Si, Sn$_{\mathrm{Si}}$–Co$_{\mathrm{i}}$ complex, charge +1, spin 1, about C2v symmetry, nucleus: Co with 9 Si at 2.40 to 2.77 Å and 1 Sn at 2.85 Å, part of the defect and with the most spin | HSE06 hybrid DFT (remark: transition-metal guests' couplings missed their lab check; the orbital term is left out, and may be large) | principal ⁵⁹Co hyperfine value (smallest in size): -118 MHz | principal ⁵⁹Co hyperfine value (middle in size): -119 MHz | principal ⁵⁹Co hyperfine value (largest in size): -122 MHz | core-polarization part of the isotropic ⁵⁹Co hyperfine coupling: -229 MHz